Computed values

## RuCuAg in I4mm, +1.5% biaxial strain parallel to (110)
PET-OMat-S (machine-learned potential) results
V/N: 15 A^3/atom